DFT results

According to ωB97M-V//r2SCAN+rVV10 with a CCSD(T) cluster correction, the etch step (*Si)2SiF2 + HCl(g) → (*Si)SiClF2 + *SiH (HCl breaking the Si-Si back bond; once the site has reacted with 1 HF) on Si(111), with one H on each top Si atom (1.15 nm² cell) (remark: not checked against measurements) has a ΔE_ads before reaction (negative if bound) of -0.19 eV and a ΔE_rxn (separated reactants → product) of -0.72 eV. At the rev-vdW-DF2//r2SCAN+rVV10 level, the reaction O-H* + MoOCl4 → O-MoOCl3* + HCl (first ligand exchange) on α-cristobalite SiO2(101) with 4.9 single silanols per nm² (1.63 nm² cell) (remark: not checked against measurements) shows an adsorption energy of the reactant before it reacts (negative values mean binding) of -0.76 eV, an E(separated products) − E(separated reactants) of 0.01 eV, a reaction energy at the most stable site found, from separated reactants to separated products of -0.22 eV, an energy of reaction from isolated reactants to adsorbed products, before any product desorbs of -0.63 eV and a product desorption energy of 0.64 eV.